Q: What does ωB97X-D3(BJ) give for the gas-phase silylation reaction Co(acac)2 + SiH2Cl2 ⟶ Co(SiHCl2)(acac) + H(acac) (Hacac: acetylacetone (enol), acac: acetylacetonate)?
A: The ΔSr(T = 298 K, P = 1 bar) is 42.2 J/(mol K) and the zero-point vibrational energy contribution to the heat of reaction is 5.8 kJ mol⁻¹.